DFT results

When a neutral N vacancy (site 4 of 5) in Zr2TaNb5N5 (zirconium tantalum niobium nitride) in Pmm2, orthorhombic (26-atom cell) is calculated with r2SCAN+SOC, the DOS within ~0.4 eV of E_F is 0.569 states/eV per atom.
We ran GGA-PBEsol on Pt on the Rh site in CsCl-type AlRh (25% Pt) and found that its DOS within ~0.4 eV of E_F is 0.438 states/eV per atom.
We ran r²SCAN on Sn2CSi in P-4m2, tetragonal and found that its DOS within ~0.4 eV of E_F is 0.091 states/eV per atom.
When a neutral B interstitial in rhombohedral Sb in R-3m (32-atom cell) is calculated with PBE+D4, the DOS within ~0.4 eV of E_F is 0.339 states/eV per atom.